With r²SCAN+rVV10 shifted to the HSE06 gap, we obtain for TiY2Rb2Se6 (#12) a calculated absorption onset relative to the band gap of 0.28 eV, a direct optical absorption onset E_onset at 10 μm⁻¹ of 2.10 eV, an α_direct at λ = 589 nm of 10 per μm and a η_max of an ideal 0.5 μm thick solar cell (direct transitions only) of 19.9 %. Calculations on KPrSiS4 (P21) with r²SCAN+rVV10 yield a me* (DOS) of 2.0 m_0, a NC (300 K) of 6.8e+19 cm^-3, an E_CB2 − E_CB1 of 0.53 eV, a hole effective mass mh* of 1.1 m_0, a hole density-of-states effective mass of 4.7 m_0 and an effective density of states at the valence band edge at 300 K of 2.5e+20 cm^-3.